Calculated properties

## Be2MoI2Cl5 (Pc)
r2SCAN+U results
formation energy per atom: -1.25 eV per atom

## Be₂N₂Zn (R3̄m)
r2SCAN meta-GGA results
formation energy per atom: -0.71 eV per atom